DFT results

Within MS2, rock-salt CaSe [Fm-3m] (at 1 GPa) is found to have a hole mass (harmonic mean over directions) of 0.437 m_e.
cubic aluminum phosphide (+1% biaxial strain parallel to (001)) was studied in PBE+D3, where its hole mass (harmonic mean over directions) equals 0.349 m_e, its energy relative to the unstrained cell equals 1.586 meV/atom and its mean in-plane stress, positive in tension equals 1.228 GPa.
the scandium aluminum gallium nitride ScAlGaN<sub>3</sub> [P3m1, trigonal] was studied in DFT (r2SCAN), where its hole mass (harmonic mean over directions) equals 0.706 m_e.
Within DFT (r2SCAN), GaB2N2P [P3m1] is found to have a hole mass (harmonic mean over directions) of 0.357 m_e.
Within SCAN, ordered AlP<sub>0.5</sub>Sb<sub>0.5</sub> [P-4m2, tetragonal] (P = 4 GPa) is found to have a hole mass (harmonic mean over directions) of 0.262 m_e.
Within DFT (r2SCAN), sodium selenide [Fm-3m, cubic] (in the Na<sub>2</sub>S lattice) (remark: doubtful) is found to have a hole mass (harmonic mean over directions) of 0.864 m_e.
calcite (calcium carbonate) (+3% axial strain in the [0001] direction) was studied in AM05, where its hole mass (harmonic mean over directions) equals 2.458 m_e.
cubic perovskite cesium calcium bromide [Pm-3m, cubic] was studied in GLLB-SC (remark: doubtful), where its hole mass (harmonic mean over directions) equals 1.478 m_e.
Within mBJ, zinc-blende beryllium telluride (-1% axial strain in the [111] direction) is found to have a hole mass (harmonic mean over directions) of 0.323 m_e.
Within PW91, wurtzite zinc oxide (+1.5% biaxial strain parallel to (0001)) is found to have a hole mass (harmonic mean over directions) of 0.446 m_e. When unstrained ZnO (P63mc) is measured, the hole mass is 0.59 m_e (overall value).
cubic antiperovskite K<sub>3</sub>OI was studied in DFT (r2SCAN), where its hole mass (harmonic mean over directions) equals 1.421 m_e.
3C-silicon carbide [F-43m, cubic] (P = 10 GPa) was studied in PW91, where its hole mass (harmonic mean over directions) equals 0.518 m_e. In the lab, SiC (3C, F-43m) at ambient pressure shows a hole mass of 0.45 m_e.
Within DFT-PBE, ScBr3 [Pm-3m] (remark: doubtful) is found to have a hole mass (harmonic mean over directions) of 1.355 m_e.
Within MS2, zinc-blende cadmium telluride [F-43m, cubic] is found to have a hole mass (harmonic mean over directions) of 0.190 m_e. Experimentally, CdTe (F-43m) has a hole mass of 0.72 m_e.
Within LDA (VWN), LuScInN3 [I4mm] is found to have a hole mass (harmonic mean over directions) of 0.324 m_e.
zinc-blende ZnTe (+1% axial strain in the [111] direction) was studied in PBE+D3, where its hole mass (harmonic mean over directions) equals 0.188 m_e, its energy relative to the unstrained cell equals 0.627 meV/atom and its uniaxial stress, positive in tension equals 0.781 GPa. As measured, unstrained ZnTe (zincblende, F-43m) has a hole mass of 0.68 m_e (300 K).
Within DFT-PBEsol, ordered In<sub>0.5</sub>Ga<sub>0.5</sub>N [R3m, rhombohedral] (-0.5% axial strain in the [0001] direction) (remark: doubtful: the gap is so narrow that the bands may be inverted) is found to have a hole mass (harmonic mean over directions) of 0.097 m_e.
parascandolaite (potassium magnesium fluoride) (P = 6 GPa) was studied in DFT-PBEsol (remark: doubtful), where its hole mass (harmonic mean over directions) equals 2.289 m_e.
Within DFT-PBE, lithium cyanamide [I4/mmm, tetragonal] (-1% axial strain in the [001] direction) is found to have a hole mass (harmonic mean over directions) of 1.166 m_e, an energy relative to the unstrained cell of 0.350 meV/atom and a uniaxial stress, positive in tension of -0.888 GPa.
Within DFT-PBE, hexagonal lanthanum oxysulfide [P-3m1, trigonal] (under biaxial strain of +4.5% in the (0001) plane, other dimensions fixed) is found to have a hole mass (harmonic mean over directions) of 1.941 m_e.
Within RPBE, zinc-blende gallium arsenide [F-43m, cubic] is found to have a hole mass (harmonic mean over directions) of 0.080 m_e. As measured, GaAs (F-43m) has a hole mass of 0.45 m_e (valence band mass).
Within PBE+D4, sodium indate [R-3m, rhombohedral] (-0.75% axial strain in the [0001] direction) (remark: doubtful) is found to have a hole mass (harmonic mean over directions) of 1.527 m_e.
Within vdW-DF-cx, zinc-blende hafnium carbide [F-43m, cubic] (remark: doubtful: the gap is so narrow that the bands may be inverted) is found to have a hole mass (harmonic mean over directions) of 0.807 m_e.
Within rSCAN, B<sub>2</sub>AsSb [R3m, rhombohedral] (P = 8 GPa) is found to have a hole mass (harmonic mean over directions) of 0.218 m_e.